SnPbS4 [P21/c, no. 14] by LC-ωPBE (remark: doubtful: it includes the strain energy of another functional's geometry) => energy of mixing from PbS2 and SnS2 in the Pa-3 structure 0.697 meV/atom
Sn3PbS8 [R-3, no. 148] by LC-ωPBE (remark: doubtful: it includes the strain energy of another functional's geometry) => energy of mixing from PbS2 and SnS2 in the Pa-3 structure 0.461 meV/atom
SnPb3S8 [R-3, no. 148] by LDA (remark: doubtful: it includes the strain energy of another functional's geometry) => energy of mixing from PbS2 and SnS2 in the Pa-3 structure -0.855 meV/atom